Calculated properties

WC gives Y$_{5}$Au$_{4}$Al [P4/mmm, no. 123] a DOS within ~0.2 eV of E$_{F}$ of 0.594 states/eV per atom. r2SCAN+SOC predicts that the (110) surface of La$_{2}$IrPd [P4/mmm, no. 123] (film 7.6 angstroms in thickness) has a DOS within ~0.2 eV of E$_{F}$ of 0.545 states/eV per atom. PBEsol predicts that the (10-10) surface of Y$_{3}$RhPd$_{2}$Sn$_{3}$ [P-62m, no. 189] (film 19.5 angstroms in thickness) has a DOS within ~0.2 eV of E$_{F}$ of 0.547 states/eV per atom. MS-B86bl predicts that the (10-10) surface of Mg2Ge [P-62m] (6.2 Å film) (remark: doubtful) has a DOS within ~0.2 eV of E$_{F}$ of 0.585 states/eV per atom. HSE06 predicts that a film, in (110) orientation, of ZrAg$_{4}$ (~14 Å thick ({210} of the parent cubic lattice), outermost Ag replaced by Au) has a DOS within ~0.2 eV of E$_{F}$ of 0.295 states/eV per atom. HSE06 predicts that Fe8Zn [I4/mmm] has a DOS within ~0.2 eV of E$_{F}$ of 0.413 states/eV per atom, a spin polarization ratio near the Fermi energy of -39.46 % and a max. atomic spin moment m$_{s}$ of 3.031 μB. PBEsol predicts that a film, in (001) orientation, of PdNi (~9 Å thick ({311} of the parent cubic lattice), outermost Pd replaced by Co) has a DOS within ~0.2 eV of E$_{F}$ of 1.544 states/eV per atom, a spin polarization ratio near the Fermi energy of -78.01 % and a max. atomic spin moment m$_{s}$ of 1.929 μB. PBEsol predicts that the (100) surface of MgMnCu2S4 [I-42m] (5.3 Å film) has a DOS within ~0.2 eV of E$_{F}$ of 0.215 states/eV per atom, a spin polarization ratio near the Fermi energy of 100 % and a max. atomic spin moment m$_{s}$ of 2.660 μB. r2SCAN predicts that a film, in (001) orientation, of NiAu$_{2}$Zn$_{2}$ (film thickness ~11 Å, plane indexed on the ordered lattice, Mg replacing the outermost Zn atoms) has a DOS within ~0.2 eV of E$_{F}$ of 0.429 states/eV per atom. AM05 predicts that the (11-20) surface of CoNiCu$_{4}$ [P3m1, no. 156] (film 3.7 angstroms in thickness) has a DOS within ~0.2 eV of E$_{F}$ of 0.832 states/eV per atom, a spin polarization ratio near the Fermi energy of -57.71 % and a max. atomic spin moment m$_{s}$ of 1.924 μB. vdW-DF3-opt1 predicts that the (100) surface of SrAuBi2 [P4/nmm] (4.7 Å film) has a DOS within ~0.2 eV of E$_{F}$ of 0.422 states/eV per atom. N12 gives Co$_{5}$Pt$_{2}$ [C2/m, no. 12] a DOS within ~0.2 eV of E$_{F}$ of 1.077 states/eV per atom, a spin polarization ratio near the Fermi energy of -69.82 % and a max. atomic spin moment m$_{s}$ of 1.660 μB. HSE06 predicts that L12 Pt$_{3}$Ag [Pm-3m, no. 221] has a DOS within ~0.2 eV of E$_{F}$ of 0.664 states/eV per atom. r2SCAN+rVV10 gives the (100) surface of CaZn$_{2}$GaAl [Imm2, no. 44] (film 10.2 angstroms in thickness) (remark: doubtful) a DOS within ~0.2 eV of E$_{F}$ of 0.366 states/eV per atom. r2SCAN+D4 predicts that the (101) surface of CaCu$_{4}$Zn$_{2}$ [I4/mmm, no. 139] (film 3.9 angstroms in thickness) (remark: doubtful: the k-mesh, or the interpolation on it, may be too coarse) has a DOS within ~0.2 eV of E$_{F}$ of 0.315 states/eV per atom. HSE06 predicts that the (110) surface of Rh8Co [I4/mmm] (11.3 Å film) (remark: not the ground state) has a DOS within ~0.2 eV of E$_{F}$ of 0.648 states/eV per atom, a spin polarization ratio near the Fermi energy of -43.95 % and a max. atomic spin moment m$_{s}$ of 2.364 μB. PBEsol predicts that the (001) surface of LaAu$_{4}$ [I4/mmm, no. 139] (film 4.8 angstroms in thickness) (remark: doubtful) has a DOS within ~0.2 eV of E$_{F}$ of 0.520 states/eV per atom. PBEsol predicts that the (010) surface of Ru$_{3}$Co$_{2}$Cu [Amm2, no. 38] (film 7.9 angstroms in thickness) has a DOS within ~0.2 eV of E$_{F}$ of 1.340 states/eV per atom, a spin polarization ratio near the Fermi energy of 0.45 % and a max. atomic spin moment m$_{s}$ of 1.673 μB. PBEsol predicts that the (001) surface of YCu$_{3}$P$_{2}$ [C2/m, no. 12] (film 6.3 angstroms in thickness) (remark: doubtful) has a DOS within ~0.2 eV of E$_{F}$ of 0.167 states/eV per atom. PBEsol predicts that Re$_{3}$Ru [Imm2, no. 44] has a DOS within ~0.2 eV of E$_{F}$ of 0.707 states/eV per atom and a Fermi-surface average of v$_{F}$ of 5.029 10⁵ m/s. HSE12s gives Zr$_{6}$PdIn [I4/mmm, no. 139] a DOS within ~0.2 eV of E$_{F}$ of 0.736 states/eV per atom. r2SCAN gives RuIr2Co [I4/mmm] a DOS within ~0.2 eV of E$_{F}$ of 1.055 states/eV per atom, a Fermi-surface average of v$_{F}$ of 4.491 10⁵ m/s, a spin polarization ratio near the Fermi energy of -2.11 % and a max. atomic spin moment m$_{s}$ of 1.690 μB. PBEsol predicts that the (001) surface of Ni$_{4}$Cu$_{4}$Zn [I4/mmm, no. 139] (film 7.1 angstroms in thickness) has a DOS within ~0.2 eV of E$_{F}$ of 1.108 states/eV per atom. HSE06 gives the (11-20) surface of PtNi3 [R-3m] (3.9 Å film) a DOS within ~0.2 eV of E$_{F}$ of 0.281 states/eV per atom, a spin polarization ratio near the Fermi energy of -5.99 % and a max. atomic spin moment m$_{s}$ of 1.264 μB. r2SCAN predicts that the (11-20) surface of CaIn2Ge2 [P-3m1] (6.6 Å film) has a DOS within ~0.2 eV of E$_{F}$ of 0.284 states/eV per atom. PBEsol predicts that the (11-20) surface of RuAgCu$_{2}$ [P3m1, no. 156] (film 6.6 angstroms in thickness) has a DOS within ~0.2 eV of E$_{F}$ of 0.728 states/eV per atom and a max. atomic spin moment m$_{s}$ of 0.000 μB. PBEsol gives the (11-20) surface of CaY$_{3}$ [P-6m2, no. 187] (film 3.6 angstroms in thickness) (remark: doubtful: the cells may differ in a second way, such as a distortion that only some of them made, so their differences needn't come from the stated change) a DOS within ~0.2 eV of E$_{F}$ of 2.781 states/eV per atom. r2SCAN predicts that the (010) surface of TaNbN [P2$_{1}$/m, no. 11] (film 7.7 angstroms in thickness) has a DOS within ~0.2 eV of E$_{F}$ of 0.580 states/eV per atom. PBEsol gives a film, in (101) orientation, of TaCu$_{5}$ (film thickness ca. 10 Å, Miller indices {301} in the underlying tetragonal lattice, Ag substitution at the outermost Cu positions) a DOS within ~0.2 eV of E$_{F}$ of 0.446 states/eV per atom. r2SCAN gives the (100) surface of CsAgBiCl$_{6}$ [C2, no. 5] (film 3.6 angstroms in thickness) (remark: doubtful: the average over energy may be far from the value at the Fermi level itself, and can even change the other way) a DOS within ~0.2 eV of E$_{F}$ of 0.626 states/eV per atom. TASK gives the (110) surface of PtGaAl$_{4}$ [I4$_{1}$/amd, no. 141] (film 10.5 angstroms in thickness) a DOS within ~0.2 eV of E$_{F}$ of 0.309 states/eV per atom. HSE12s predicts that the (10-10) surface of Ti$_{5}$V$_{7}$ [P-3m1, no. 164] (film 4.3 angstroms in thickness) has a DOS within ~0.2 eV of E$_{F}$ of 1.058 states/eV per atom.